Computed values

Ir(111), with a quarter layer of O in fcc hollows (2×2), surface Ir atom (bonded to 9 Ir, and to B of the adsorbate; 1.2 Å below the adsorbate-free surface's top heavy atom) beside reacted BH3 (split into B (on Ir and O), 2 × H (on Ir) and OH (with O from the slab, with no bond to the surface)), coverage 0.98 per nm²
functional: r²SCAN ΔSCF on r²SCAN+rVV10 geometries
remark: its lab check passed, but had no case like this; other products may be lower
Fermi-referenced Ir 4f7/2 XPS binding energy calibrated to a single measured peak: 60.46 eV
Ir 4f7/2 relative binding energy (substrate line set to zero): -0.35 eV
Ir 4f7/2 initial-state shift vs. the substrate line: -0.43 eV
final-state term of ΔE_B(Ir 4f7/2) relative to the substrate peak: 0.08 eV